Calculated properties

According to LAK on r2SCAN geometries, a Zn atom (bonded to 3 O and 1 H; to 4 O without the defect; 1.75 Å from the defect) at interstitial H (charge -1; as H on metal; nearest metals Zn at 1.7 Å, Zn at 1.8 Å, Zn at 2.2 Å, Zn at 2.7 Å and Zn at 2.9 Å) in amorphous mixed oxide of indium, gallium and zinc in the atomic proportions 1:1:4 (remark: such values missed their lab check; a learned potential made the glass; usually not the lowest form at this charge) has a ⁶⁷Zn NQCC (C_Q) of 12.3 MHz. At the rev-vdW-DF2//r2SCAN+rVV10 level, the ligand transfer F* + Hacac → acac* + HF, which hands acac to a top Hf atom (originally bonded to 6 F) on HfF$_{4}$ (100) (1.52 nm² cell) (remark: r2SCAN+rVV10 missed its lab check on barriers) shows a ΔE‡ relative to the adsorbed state of 0.60 eV, a transition-state energy relative to the separated reactants of -1.10 eV, a reverse reaction barrier with the products still adsorbed of 0.17 eV and an effective activation energy E$_{a}$,eff (largest uphill climb from any state to a later one, desorption included) of 0.79 eV. According to r2SCAN meta-GGA, an O atom (bonded to 1 In, 1 Ga and 1 Zn at 1.81 to 2.21 Å) in amorphous InGaZnO4 (defect-free, quenched sample 4) (remark: such values missed their lab check; a learned potential made the glass) has a NQCC C_Q for ¹⁷O of 4.48 MHz and a quadrupolar asymmetry of 0.43. At the PBEsol on r2SCAN geometries level, Ti impurity in TaC [Fm-3m] (rich limits set by the pure elements or spontaneous vacancies, ignoring other compounds) (remark: the same calculation in r2SCAN missed its lab check) shows an equilibrium activation energy for diffusion by the Ta vacancy mechanism, relative to its most stable site (Ta-rich limit) of 8.96 eV and a C-rich equilibrium activation enthalpy of diffusion via V_Ta, with its most stable site as the zero of energy of 8.53 eV. According to r2SCAN+rVV10, a zero-bias junction of w-AlN(0001) with Ni-terminated NiAl(001) on both sides (8 cation planes thick, CsCl-type NiAl strained to fit the film, abrupt single-domain model, at the interface that the polarization points away from) (remark: not checked against measurements; the electrode is strained by up to 6.0%) has a d$_{int}$ (last cation plane of the film to first plane of the electrode) of 2.37 Å, a first-layer buckling of the electrode of 0.09 Å, a Q$_{Bader}$/A of the electrode's nearer half of 2.85 e/nm², a ⟨q$_{Bader}$⟩ of the film's outermost N atoms of -2.09 e and a maximum N–cation rumpling at the film's termination (positive for N outward) of 0.61 Å. According to HSE06 ΔSCF on r2SCAN+rVV10 geometries, a C atom (in C10H24MoN3; bonded to 3 H and C; one of 6 alike) of the adsorbed product of the step O-H* + Mo(NtBu)2(NMe2)2 → O-Mo(NtBu)2(NMe2)* + HNMe2 on OH-terminated α-cristobalite SiO$_{2}$(101) bearing 4.9 single Si–OH groups per square nanometer (coverage 0.61 per nm²) (remark: its lab check passed, but had no case like this; the product may have lower forms) has a C 1s core-level binding energy (CLBE, from the surface's pre-adsorption vacuum level, aligned to one measured peak) of 289.99 eV. At the PBE0-D3(BJ)//ωB97X-D3(BJ) level, the gas-phase ion-pair formation e⁻ + NiCl → Ni⁺ + Cl⁻ + e⁻ (remark: not checked against measurements; the double hybrid and the other functionals disagree) shows a thermodynamic threshold energy at 0 K of 8.06 eV. According to r2SCAN+rVV10, bis(cyclopentadienyl)ruthenium adsorbed on AlN(0001) surface terminated by NH$_{2}$ on three quarters of the top Al and by NH$_{3}$ on the remaining quarter (1.00 nm² cell) (remark: the polar slab has an unscreened field) has a min. d(H···H) between adsorbate and surface of 2.21 Å and a Bader net charge of the adsorbate of -0.02 e. At the HSE06 on r2SCAN+rVV10 geometries level, the tetragonal polymorph of HfO$_{2}$ (P42/nmc) with 6.25% of its cation sites taken by La and 3.12% by W (stress-free, one quasi-random Hf29La2WO64 cell) (remark: not checked against measurements; the tetragonal cell is distorted, and is tetragonal only on average) shows a calculated bandgap (counting any defect levels) of 4.4 eV. At the r2SCAN-D4/SMD//B3LYP-D4 with no outer waters level, the aqueous conversion of [NbO(C2H4NO2)(OH)2(H2O)] (distorted octahedral, singlet, ligand bound by 1 amine N and 1 carboxyl O) to [NbO(C2H5NO2)(OH)3(H2O)] (octahedral, singlet, ligand bound by 1 carboxyl O, protonated at amine N) (balanced by liquid water; ligand, in any protonation state: glycinate) (remark: not checked against measurements) shows a standard free energy change ΔG° at 25 °C of 11.2 kJ mol⁻¹. At the harmonic transition-state theory on RPBE//rev-vdW-DF2 level, the elementary step *Ru(hfac)(CO)$_{2}$ → *Ru(CO)$_{2}$ + *hfac over Ru(0001) (hfac: hexafluoroacetylacetonate) (remark: the saddle has no imaginary mode on a rigid slab; the barrier may be too low, as DFT didn't follow the whole path) shows a log10 of the forward rate coefficient in s⁻¹ at 200 °C of 7.4, a log10 of the forward rate coefficient in s⁻¹ at 300 °C of 8.4, a log10 of the forward rate coefficient in s⁻¹ at 400 °C of 9.1 and a 300 °C reverse rate constant per site at unit coverages, log10(k/s⁻¹) of 9.6. According to scalar-relativistic r2SCAN, an isolated Cd⁰–Sn⁰ atom pair (lowest electronic state found) has an E$_{HOMO}$ at R = 2.4 Å of -4.55 eV and an E$_{HOMO}$ at R = 2.6 Å of -4.41 eV. According to HSE06 on r2SCAN+rVV10 geometries, a free-standing (100) film of 8 cation layers cut from θ (C2/m) Al2O3 (indexed on a 11.8 × 2.9 × 5.6 Å cell, bare) (remark: this method missed its lab check; the k-mesh can miss a band edge) has an average bulk-referenced IP of the two surfaces of 7.81 eV. According to ωB97M-V//ωB97X-D3(BJ), the gas-phase dissociative ionization e⁻ + SiH2I2 → SiH2I + I⁺ + 2 e⁻ (remark: not checked against measurements) has a thermodynamic threshold energy at 0 K of 13.37 eV. According to r2SCAN+rVV10, a substrate-free ZrO$_{2}$ film 2 cation layers thick, cut parallel to the (001) plane of the monoclinic P21/c crystal (with 2 H2O taken up on each face per 27 Å² cell) (remark: not checked against measurements) has an interlayer relaxation between cation layers 1 and 2 relative to the bulk (numbered from the surface, averaged over both faces) of 1.9 %. At the RPBE on rescaled r2SCAN geometries level, an extra F atom in amorphous Ta4N5 (in one cell, at the highest saddle of the easiest endless path, with nearby atoms Ta 2.00, Ta 2.15, N 2.16, N 2.21 Å away, without zero-point energy) (remark: not checked against measurements; for H in metallic glasses such barriers are mostly above the measured ones; a learned potential made the glass) shows an energy barrier to permeation per permeating atom measured from gas-phase F$_{2}$ of -0.74 eV and an activation barrier for diffusion of 2.76 eV.